Computed values

a-SiO2 surface at a coverage of 4.1 OH/nm², band of the bend of OH bonded to Si (the lower in wavenumber of 2 such; one mode per cell) at the reacting site after the step O-H* + SiMe3(NMe2) → O-SiMe2(NMe2)* + CH4, 1.5 nm² supercell / r2SCAN+rVV10 (remark: such values missed their lab check in r2SCAN+rVV10; one small patch, and a learned potential made the glass; noisy force constants; the product may have lower forms) / ω_harm: 1066 cm⁻¹
2×1-reconstructed (100) face of silicon with one hydrogen atom chemisorbed on every dimer atom, gain peak (mostly the rock of CH3 bonded to N; the higher in wavenumber of 2 such) in the infrared difference spectrum (after less before, reacting groups only, field normal to the surface, 20 cm-1 line width) of the step Si-H* + Hf(NEtMe)4 → Si-NEtMe* + HfH(NEtMe)3, 1.2 nm² supercell / r2SCAN+rVV10 (remark: the product may have lower forms) / ω_harm: 1240 cm⁻¹